* CsRbTl2I6 [Fm-3m]: r²SCAN+rVV10 D_calc 5.01 g/cc, energy relative to competing phases 72 meV per atom, atomisation energy per atom 2.45 eV per atom, density of states at the Fermi energy 0.26 per eV per atom
* Fe2IrTcO8 [P2]: HSE06 theoretical electronic band gap 0.3 eV
* MnAsO4·H2O [C2/c]: PBEsol D_calc 3.70 g/cc
* lithium lead manganese sulfide (Li2PbMnS4) [#121]: r2SCAN magnetic moment per atom 0.4 μ_B/atom
* CuMnF4 [I41md]: r²SCAN+U theoretical direct gap Eg^dir 0.81 eV
* potassium copper tantalum selenide (K2CuTaSe4) [#70]: r²SCANh theoretical electronic band gap 2.4 eV
* TlBaO2I [#63]: HSE06 cell volume per atom 27 Å³ per atom
* cesium silver manganese telluride (Cs2AgMnTe4) [#119]: r²SCAN+rVV10 formation energy per atom -0.8 eV per atom
* Gd-Co-Ga compound GdCoGa2 [#65]: r2SCAN cell volume per atom 18 Å³ per atom
* V4H7 [P-43m]: r2SCAN magnetic moment per atom 0.0 μ_B/atom
* LuYMn2Co8 [P6/mmm]: r2SCAN magnetic moment per atom 1.6 μ_B/atom
* Na2Zr2S5 [Pmm2]: the learned potential PET-MAD, at its own relaxed structure and not DFT's equilibrium volume predicted by a machine-learned interatomic potential 23.34 Å³ per atom, E_f (MLIP energies, MLIP-relaxed geometries) -1.666 eV per atom, formation energy with respect to competing phases, with relaxations and energies from the same ML interatomic potential 85 meV per atom